[r2SCAN] Nb12IrIn3 intermetallic in Pmmm: ratio of absorption cross-section to particle volume for a small sphere suspended in water at wavelengths of 400 to 700 nm = 12 μm²/μm³, ratio of absorption cross-section to particle volume for a small sphere suspended in water at wavelengths of 700 to 1350 nm = 3.6 μm²/μm³